First-principles data

Task: estimate the PET-OMat-S (machine-learned potential) result for Ga substituting for Au (14-fold site) in Mg4Au3Cu [R-3m] (1 in 12).
Answer: substitution energy 0.9 eV

Task: estimate the r2SCAN+D3(BJ) result for a silver dopant on a cadmium site (AgCd) in CdZn₂S₃ [Imm2, #44] (1 of 5 replaced).
Answer: substitution energy 2.2 eV

Task: estimate the rev-vdW-DF2 result for an iridium dopant on an antimony site (IrSb) (5-fold site) in Sb₂AsS₂ [C2/m, #12] (1 of 12 replaced) (remark: doubtful: it includes the strain energy of another functional's geometry).
Answer: substitution energy 0.9 eV

Q: What does r2SCAN meta-GGA give for a bismuth dopant on a germanium site (BiGe) in Mg₂GeO₄ [Fd-3m, #227] (1 of 8 replaced)?
A: The substitution energy is 3.5 eV.

Task: estimate the r2SCAN+SOC result for a sulfur dopant on a tellurium site (STe) in Ba₂GeTe₂F₂ [P-4m2, #115] (1 of 8 replaced) (remark: doubtful: it includes the strain energy of another functional's geometry).
Answer: substitution energy -0.4 eV

Task: estimate the MS-PBEl result for a zinc dopant on an aluminum site (ZnAl) in ZrRuAl [P31m, #157] (1 of 9 replaced) (remark: doubtful: it includes the strain energy of another functional's geometry).
Answer: substitution energy 0.8 eV

Q: What does DFT-LDA give for gold at a substitutional site (AuGe) in hexagonal-diamond Ge [P6₃/mmc, #194] (1 of 48 replaced) (remark: doubtful: it includes the strain energy of another functional's geometry)?
A: The substitution energy is 1.0 eV.

Q: What does HSE06 hybrid DFT give for a tungsten dopant on a vanadium site (W_V) in TaNb₂VN₄ [P-6m2, #187] (1 of 4 replaced) (remark: doubtful: it includes the strain energy of another functional's geometry)?
A: The substitution energy is 1.5 eV.

Q: What does TM give for an arsenic dopant on an antimony site (AsSb) (4-fold site) in Sr₂Ag₄BiSb₃ [C222, #21] (1 of 9 replaced) (remark: doubtful: it includes the strain energy of another functional's geometry)?
A: The substitution energy is 0.1 eV.

Q: What does r2SCAN meta-GGA give for an indium dopant on a titanium site (InTi) (7-fold site) in Ti₃B₄ [C2/m, #12] (1 of 15 replaced)?
A: The substitution energy is 3.7 eV.

Task: estimate the PET-OMat-S (machine-learned potential) result for Pd substituting for Rh in LaRhC2 [P41] (1 in 8).
Answer: substitution energy 0.4 eV

Task: estimate the rVV10 result for a vanadium dopant on a tungsten site (next to 2 S and 4 Se) in TaW₃S₅Se₃ [Pm, #6] (1 of 6 replaced).
Answer: substitution energy -0.3 eV

Task: estimate the r2SCAN meta-GGA result for a silicon dopant on an antimony site (SiSb) (site 1 of 2) in FrRbSb₃ [Fmmm, #69] (1 of 18 replaced).
Answer: substitution energy 1.1 eV

Q: What does HSE06 hybrid DFT give for a molybdenum dopant on a nickel site (MoNi) in HfNi₂Si₂ [I4/mmm, #139] (1 of 10 replaced)?
A: The substitution energy is 2.0 eV.

Q: What does rVV10 give for a bismuth dopant on a tellurium site (BiTe) in 1T-SiTe₂ (1 of 36 replaced)?
A: The substitution energy is 0.5 eV.

Q: What does optPBE-vdW give for Hg substituting for Ga (site 1 of 3) in Y2RhNi3Ga4 [C222] (1 in 12) (remark: doubtful: it includes the strain energy of another functional's geometry)?
A: The substitution energy is 1.3 eV.

Task: estimate the optB86b-vdW result for Cr substituting for V in V2AlC MAX phase [P63/mmc] (1 in 16) (remark: doubtful: it includes the strain energy of another functional's geometry).
Answer: substitution energy 0.7 eV

Q: What does TM give for B substituting for Ge in LiNbO3-type ZnGeO3 [R3c] (1 in 8) (remark: doubtful: it includes the strain energy of another functional's geometry)?
A: The substitution energy is 1.3 eV.

Q: What does r2SCAN meta-GGA give for O substituting for N (next to 3 Hf, 2 N and 3 Ti) in HfZrTiN3 [P-6m2] (1 in 24)?
A: The substitution energy is -1.8 eV.

Q: What does DFT (PBEsol) give for Au substituting for Pt (next to 4 Al, 4 Ni and 4 Pt) in Pt4Ni3Al2 [C2/m] (1 in 16)?
A: The substitution energy is 0.7 eV.

Task: estimate the HSE06 hybrid DFT result for a zinc dopant on an iridium site (ZnIr) in A15 Ti₃Ir [Pm-3n, #223] (1 of 8 replaced).
Answer: substitution energy 2.0 eV

Q: What does optB88-vdW give for a tin dopant on a bismuth site (SnBi) in MgCu₄Bi [F-43m, #216] (1 of 4 replaced) (remark: doubtful: it includes the strain energy of another functional's geometry)?
A: The substitution energy is -0.6 eV.

Task: estimate the r2SCAN meta-GGA result for a copper dopant on a cobalt site (CuCo) (12-fold site) in Co₂₁B₆Sn₂ [Fm-3m, #225] (1 of 21 replaced) (remark: doubtful).
Answer: substitution energy 0.1 eV

Q: What does r2SCAN+rVV10 give for Cd substituting for Al (next to 11 Mo and 1 Nb) in NbMo11Al4 [Amm2] (1 in 8)?
A: The substitution energy is 2.3 eV.